Formula & Space group & Case & Method & Remark & Volume per atom [Å³/atom] \\
\hline
A15 Mo$_3$Sn & Pm-3n & -3% (001) biaxial strain & CHGNet 0.3.0 (machine-learned potential) & - & 16.4 \\
Na$_3$H$_2$F & P-3m1 & - & vdW-DF-cx & - & 13.9 \\
Zr2CrMn2Fe & C2/m & - & r2SCAN & doubtful & 15.9 \\
alpha-LiFeO2-type lithium indate & - & - & r2SCAN & - & 10.9 \\